Computed values

When neutral V_W (site 1 of 5) in ordered W₀.₆₂₅Mo₀.₃₇₅ (#25) (32-atom supercell, W-rich conditions) is calculated with DFT-r2SCAN, the energy of formation is 3.6 eV.
When Zr_Ta (15-fold site) in Ta₇Ir₆ (#166) (1 in every 28 substituted) is calculated with HISS, the density of states within about 0.4 eV of the Fermi energy is 0.620 states/eV per atom.
We ran HISS on a PtAg₂Cu₄(112̄0) slab (#160) (5.4 Å thick layer) and found that its density of states within about 0.2 eV of the Fermi energy is 0.260 states/eV per atom.
We ran v2-sregTM on the (11-20) surface of TiVC (R3m) (6.0 Å film) and found that its work function Φ is 3.4 eV.
When a Zr₃Ag₅(1 1 0) slab (#123) (11.8 Å thick layer) is calculated with DFT-PBEsol, the work function Φ is 4.3 eV.
We ran r²SCAN+SOC on the (10-10) surface of β-Nb2C (P-31m) (20.2 Å film) (remark: doubtful: it includes the strain energy of another functional's geometry) and found that its surface energy γ is 3.1 J/m2.
We ran DFT-r2SCAN on a Ca₂Mg₄Zn(0001) slab (#166) (22.2 Å thick layer) and found that its density of states within about 0.2 eV of the Fermi energy is 0.549 states/eV per atom.
When LiLa₂TaO₆ (#148) is calculated with MACE-MPA-0 (machine-learned potential), the V/N is 13 A^3/atom.
When Li₂CrCl₄ (#15) is calculated with DFT-HSE06 (remark: not the ground state; doubtful), the theoretical widest DOS gap near the Fermi level EF is 3.224 eV.
When an UPb₂(1 0 0) slab (#65) (6.7 Å thick layer) is calculated with DFT-HSE06, the theoretical band gap is 0.0 eV.
We ran DFT-r2SCAN on HfTe (#187) and found that its formation energy per atom is -0.8 eV atom⁻¹.
When a K₂CuNbSe₄(0 1 0) slab (#70) (16.7 Å thick layer) is calculated with BEEF-vdW (remark: doubtful: it includes the strain energy of another functional's geometry), the surface energy γ is 0.3 J/m2.
We ran PET-OMAD-S (machine-learned potential) on Zn_Tl in PdAgTl₂Cl₆ (#225) (1 in every 8 substituted) and found that its energy of substitution is 2.6 eV.
When La2Ni2In (P4/mbm) is calculated with DFT-PBEsol, the V/N is 22 A^3/atom.
When neutral Pd_Y in Y₂TiPd₉ (#123) (24-site supercell) is calculated with DFT-r2SCAN, the density of states within about 0.4 eV of the Fermi energy is 0.568 states/eV per atom.
When a MgHg₃SeTe₃(112̄0) slab (#160) (6.8 Å thick layer) is calculated with HISS, the EA is 3.9 eV.